Simulation summary

DFT (PBEsol) run on CGe3 (11-20) (P3m1), slab thickness = 9.0 Å finished: average nearest-neighbor distance = 2.140 Å, slab thickness between the outermost nuclei = 8.923 Å, separation of the closest pair of atoms = 1.842 Å
DFT (PBEsol) run on NiAs-type vanadium phosphide (10-10), slab thickness = 8.0 Å finished: average nearest-neighbor distance = 2.327 Å, slab thickness between the outermost nuclei = 7.186 Å, separation of the closest pair of atoms = 2.285 Å
DFT (r2SCAN) run on KRbS3 (100) (Cmc21), slab thickness = 11.0 Å finished: average nearest-neighbor distance = 2.521 Å, slab thickness between the outermost nuclei = 10.69 Å, separation of the closest pair of atoms = 2.057 Å
DFT (PBEsol) run on rhodium (Rh), (111) surface slab, ~11 Å thick, outermost Rh replaced by Ni finished: average nearest-neighbor distance = 2.549 Å, vertical height h between the lowest and highest atoms = 8.328 Å, nearest-neighbor distance between a substituted site and the rest of the film = 2.520 Å
DFT (r2SCAN) run on NbP3Ta2 (10-10) (P-62m), slab thickness = 4.9 Å finished: average nearest-neighbor distance = 2.505 Å, slab thickness between the outermost nuclei = 3.823 Å, separation of the closest pair of atoms = 2.485 Å
DFT (PBEsol) run on anti-CdI2-type tantalum hemicarbide (10-10), slab thickness = 8.0 Å finished: average nearest-neighbor distance = 2.136 Å, slab thickness between the outermost nuclei = 6.694 Å, separation of the closest pair of atoms = 2.090 Å
DFT (r2SCAN) run on AgReO4 (I41/a), (001) surface, 8.5 Å film finished: average nearest-neighbor distance = 1.874 Å, slab thickness between the outermost nuclei = 7.820 Å, separation of the closest pair of atoms = 1.733 Å
DFT (PBE) run on Au2GeK2Se4 (001) (Fddd), slab thickness = 11.8 Å finished: average nearest-neighbor distance = 2.657 Å, slab thickness between the outermost nuclei = 8.960 Å, separation of the closest pair of atoms = 2.408 Å
PBE+D3(BJ) run on GaInSe2 (P63mc), 2D sheet, N = 2 layers finished: average nearest-neighbor distance = 2.573 Å, vertical height h between the lowest and highest atoms = 13.34 Å, average spacing between adjacent layers = 8.212 Å
DFT (PBE) run on Ag2Sr (110) (Imma), slab thickness = 8.2 Å finished: average nearest-neighbor distance = 2.960 Å, slab thickness between the outermost nuclei = 7.426 Å, separation of the closest pair of atoms = 2.790 Å
DFT (PBE) run on In3As2Sb (Imm2), (100) surface, 4.5 Å film finished: average nearest-neighbor distance = 2.667 Å, slab thickness between the outermost nuclei = 3.238 Å, separation of the closest pair of atoms = 2.627 Å
r2SCAN+D3(BJ) run on tin(IV) fluoride (SnF4) (I4/mmm), 2D sheet, N = 3 layers finished: average nearest-neighbor distance = 1.944 Å, vertical height h between the lowest and highest atoms = 11.51 Å, average spacing between adjacent layers = 3.887 Å
DFT (r2SCAN) run on chalcopyrite cadmium germanium arsenide (110) (I-42d), slab thickness = 4.2 Å finished: average nearest-neighbor distance = 2.415 Å, slab thickness between the outermost nuclei = 3.245 Å, separation of the closest pair of atoms = 2.345 Å
DFT (r2SCAN) run on Cu2O (Pn-3m), (111) surface, 9.7 Å film finished: average nearest-neighbor distance = 1.839 Å, slab thickness between the outermost nuclei = 8.695 Å, separation of the closest pair of atoms = 1.813 Å
DFT (PBEsol) run on AgAsO2 (001) (C2), slab thickness = 18.9 Å finished: average nearest-neighbor distance = 1.898 Å, slab thickness between the outermost nuclei = 16.51 Å, separation of the closest pair of atoms = 1.716 Å
DFT (PBEsol) run on HfO4Sn (010) (Cmmm), slab thickness = 3.4 Å finished: average nearest-neighbor distance = 2.039 Å, slab thickness between the outermost nuclei = 2.581 Å, separation of the closest pair of atoms = 2.023 Å